First-principles data

[N12] ScPt4Al3 (#166): DOS within ~0.4 eV of EF = 0.353 states/eV per atom
[AM05] Ir3RhAl4 (#139), zinc substitutional on aluminum, 1 in 16: DOS within ~0.4 eV of EF = 0.241 states/eV per atom
[DFT (PBEsol)] FeCo4Ni4 (#139): DOS within ~0.4 eV of EF = 1.104 states/eV per atom, electron spin polarization in an energy window around EF = -55.15 %, largest on-site spin moment = 2.602 μB
[hybrid DFT (HSE06)] L12 Pt3In (#221), yttrium substitutional on indium, 25% Y: DOS within ~0.4 eV of EF = 0.532 states/eV per atom
[HSE03] L12 Fe3Ga, silver substitutional on gallium, 1 in 8: DOS within ~0.4 eV of EF = 0.509 states/eV per atom, electron spin polarization in an energy window around EF = -51.73 %, total spin moment per cell = 65.59 μB, largest on-site spin moment = 2.963 μB
[DFT (r2SCAN)] Nb4O5 (#137), nitrogen substitutional on oxygen (site 1 of 2), 10% N: DOS within ~0.4 eV of EF = 0.345 states/eV per atom
[r2SCAN+SOC] Hf3Nb6Al5Hg (#26), far pair: DOS within ~0.4 eV of EF = 0.709 states/eV per atom
[DFT (r2SCAN)] Sc8CS4 (#166), zirconium substitutional on scandium (4-fold site), 12.5% Zr: DOS within ~0.4 eV of EF = 0.544 states/eV per atom
[HISS] TaNb3W4 (Pmmm), Mo substituting for W (next to 8 Nb), 25% Mo: DOS within ~0.4 eV of EF = 0.626 states/eV per atom
[MS-B86bl] VCr2AlB4 (Pmmm): DOS within ~0.4 eV of EF = 0.383 states/eV per atom
[HSE06+D3(BJ)] NbWSe4 (#6): DOS within ~0.4 eV of EF = 0.321 states/eV per atom
[MS-B86bl] ZrNb2MoS8 (#44), neutral interstitial hydrogen, 24-atom cell: DOS within ~0.4 eV of EF = 0.507 states/eV per atom, electron spin polarization in an energy window around EF = -1.05 %
[MS1] Ge3Sb2SeTe5 (#8) (remark: doubtful): DOS within ~0.4 eV of EF = 0.261 states/eV per atom
[DFT (r2SCAN)] W2Ir3Co3 (Amm2), Pt substituting for Ir (site 1 of 2), 1 in 12: DOS within ~0.4 eV of EF = 0.547 states/eV per atom, electron spin polarization in an energy window around EF = 9.77 %, total spin moment per cell = 12.6 μB, largest on-site spin moment = 1.449 μB
[hybrid DFT (HSE06)] MgPt2Pd8 (P-1), neutral Pd-on-Pt antisite, 33-atom cell: DOS within ~0.4 eV of EF = 0.918 states/eV per atom
[DFT (LDA)] VHfNbC3 (P3m1): DOS within ~0.4 eV of EF = 0.350 states/eV per atom
[DFT (r2SCAN)] V3Te2 (#139), neutral vanadium vacancy (9-fold site), 25-atom cell: DOS within ~0.4 eV of EF = 0.728 states/eV per atom
[HISS] Mg4NiZn (#69), tin substitutional on zinc, 1 in 4: DOS within ~0.4 eV of EF = 0.288 states/eV per atom
[DFT (PBEsol)] NbW2MoCo8 (#115), titanium substitutional on tungsten, 1 in 4: DOS within ~0.4 eV of EF = 1.548 states/eV per atom, electron spin polarization in an energy window around EF = -8.49 %, total spin moment per cell = 4.97 μB, largest on-site spin moment = 0.353 μB
[DFT (r2SCAN)] AgSb3 (#166): DOS within ~0.4 eV of EF = 0.466 states/eV per atom
[r2SCAN+rVV10] Ti3Pd5 (#123), lithium substitutional on titanium (next to 9 Pd and 5 Ti), 1 in 12: DOS within ~0.4 eV of EF = 0.632 states/eV per atom
[DFT (LDA)] ZrCuGeAs (#129), silicon substitutional on germanium, 12.5% Si: DOS within ~0.4 eV of EF = 0.191 states/eV per atom
[HSEsol] ordered Ga0.4Al0.6 (#166): DOS within ~0.4 eV of EF = 0.315 states/eV per atom
[r2SCAN+SOC] Ti2PdSi2 (#127): DOS within ~0.4 eV of EF = 0.531 states/eV per atom